DFT results

According to optB86b-vdW on r2SCAN geometries, Zn diffusion via vacancies in Ru₂Al₃ (I4/mmm) (on Al's site, paired with a vacancy of Al) (remark: not checked against measurements) has a solute–vacancy binding enthalpy at 0 K (positive when the pair is bound) of -0.01 eV.